Calculated properties

With PBEsol, we obtain for SrGaAlS4 (space group P4/nbm) an energy of formation of -1.34 eV/atom.

Calculations on the Cr_Rh defect in RhSn2 (space group I4/mcm, tetragonal) (substituted fraction x = 1/8) with PBEsol (remark: doubtful) yield a net spin moment of the cell of 2.455 μB.

Calculations on the (001) surface plane of SnTi2 (space group I4/mmm, tetragonal) (9.0 Å thin film) with HSE06 yield a calculated band gap of 0.00 eV.

Calculations on the Cd_Pd defect in CsCl-type MnPd (substituted fraction x = 1/16) with r2SCAN (remark: not the ground state) yield a density of states within about 0.4 eV of the Fermi level of 0.431 states/eV per atom, a spin polarisation near the Fermi level of -30.07 %, a net spin moment of the cell of 72.6 μB and a largest spin moment on one atom of 4.251 μB.

With PET-OMat-S (machine-learned potential), we obtain for the Ag_Cu defect in CdCu2SnTe4 (space group I-42m, tetragonal) (substituted fraction x = 1/8) a substitution energy of 0.00 eV.

Calculations on AsCdPSi (space group I212121, orthorhombic) with PBEsol (remark: doubtful) yield a mean electronic relative permittivity of 12.23 and a long-wavelength refractive index (mean over directions) of 3.498.

Calculations on Ga5N2As2Sb (space group R3m) with PBEsol yield a lowest optical phonon at the zone centre (negative if imaginary) of 35.14 cm⁻¹.

Calculations on CdGa2Se2Te2 (space group C2, monoclinic) with OFR2 yield a calculated widest gap near the Fermi level of 1.265 eV and a calculated gap between filled and empty levels of 1.265 eV.

With PBEsol, we obtain for LaO6SbSn (space group P312, trigonal) (remark: doubtful) a hole mass (harmonic mean over directions) of 2.570 m_e.

With r2SCAN, we obtain for the Pd_Cu defect in Ba2CuO3 (space group Immm, orthorhombic) (substituted fraction x = 1/5) a substitution energy of -0.27 eV.

With r2SCAN+rVV10+SOC, we obtain for Cu substituting for Mg in MgY2Rh (space group P4/mmm) (1 in 8) (remark: doubtful: it includes the strain energy of another functional's geometry) a substitution energy of 0.24 eV.

Calculations on the Cu_Mg defect in MgMnO6Sc2 (space group R-3, rhombohedral) (substituted fraction x = 1/4) with PBEsol (remark: doubtful) yield a net spin moment of the cell of 11 μB and a largest spin moment on one atom of 2.507 μB.

Calculations on the (100) surface plane of CdMg2Te5Zn2 (space group I-4m2, tetragonal) (6.7 Å thin film) with HSE06 yield an ionization energy of 5.79 eV.

Calculations on the V_Se^{×} defect (6-fold site) in La6Se8Y (space group I4/mmm, tetragonal) (supercell size: 30 atoms) with PBEsol yield a density of states within about 0.4 eV of the Fermi level of 0.508 states/eV per atom.

Calculations on the V_S^{×} defect (next to 1 Ta and 2 W) in a sheet of S8SnTaW2 (36-atom host supercell, chemical potentials taken from the elemental phases) with PBEsol yield a defect formation energy of 3.03 eV.

Calculations on HNaSe (space group Ama2, orthorhombic) with M08-SO yield a calculated widest gap near the Fermi level of 5.181 eV and a calculated gap between filled and empty levels of 5.181 eV.

With r2SCAN+rVV10, we obtain for Co2MnNi2Pt4 (space group Immm, orthorhombic) a calculated band gap of 0.00 eV.

With MS0, we obtain for Sc4Pd5Ag (space group P4/mmm) (remark: doubtful: it includes the strain energy of another functional's geometry) an energy of formation of -0.85 eV/atom.

With MACE-MPA-0 (machine-learned potential), we obtain for IrO4Ta (space group C2/m, monoclinic) (remark: without LO-TO splitting) a top optical phonon of 864 cm-1.

With HSE06, we obtain for the O_N defect (next to 2 In, 2 Sc and 2 Y) in In3N8Sc3Y2 (space group P-4m2, tetragonal) (substituted fraction x = 1/16) a calculated widest gap near the Fermi level of 0.942 eV and a calculated gap between filled and empty levels of 0.000 eV.

Calculations on Ti2CoCu2 (space group I4/mmm) with PBEsol+DMFT yield a calculated band gap of 0.00 eV.

Calculations on a vanadium atom occupying a Mo lattice site (site 3 of 5) in Mo5W3 (space group Pmm2, orthorhombic) (substituted fraction x = 1/20) with r2SCAN yield a density of states within about 0.4 eV of the Fermi level of 0.505 states/eV per atom.

With HSE06, we obtain for the (110) surface of Pt8Ge (space group I4/mmm) (11.7 Å film) a work function of 5.51 eV.

With r2SCAN, we obtain for the Cu_Zn defect in O4V2Zn (space group I41/amd, tetragonal) (substituted fraction x = 1/4) (remark: not the ground state) a substitution energy of 1.49 eV.

Calculations on BaLa2Zn3 (space group P4/mmm) with r2SCAN+SOC yield a density of states within about 0.2 eV of the Fermi level of 0.782 states/eV per atom.

With r2SCAN, we obtain for Sc3Si5 (space group P-62m, hexagonal) a volume of 16.7 Å³/atom.

With PET-OMAD-S (machine-learned potential), we obtain for Ti3Nb3Ge2Si (space group P-62m) a shear modulus (Hill average) of 78.95 GPa, a Young's modulus (Hill average) of 202.1 GPa, an elastic constant C11 of 269.4 GPa, an elastic constant C12 of 94.18 GPa, an elastic constant C13 of 114.5 GPa and an elastic constant C33 of 201.4 GPa.

With r2SCAN, we obtain for the O_i^{×} defect in Ta2V3W (space group R-3m, rhombohedral) (supercell size: 24 atoms) (remark: doubtful: the average over energy may be far from the value at the Fermi level itself, and can even change the other way) a density of states within about 0.4 eV of the Fermi level of 0.572 states/eV per atom.

With MACE-MPA-0 (machine-learned potential), we obtain for Mg3Cd4ZnO8 (space group Pmm2) a shear modulus (Hill average) of 57.44 GPa, a Young's modulus (Hill average) of 151.0 GPa and a Poisson's ratio (Hill average) of 0.314.

Calculations on the (110) surface plane of LuS3Y (space group Cmcm, orthorhombic) (10.7 Å thin film) with r2SCAN yield an electron affinity of 4.32 eV.

With r2SCAN, we obtain for the Sb_Te^{×} defect (site 1 of 5) in a sheet of Bi2SSb2Te5 (supercell size: 20 atoms) (remark: doubtful) a work function of 5.25 eV.

With HSE06, we obtain for the Ag_Cu defect in CuTe4Ti2 (space group I41/amd, tetragonal) (substituted fraction x = 1/4) (remark: doubtful: it includes the strain energy of another functional's geometry) a substitution energy of -0.08 eV.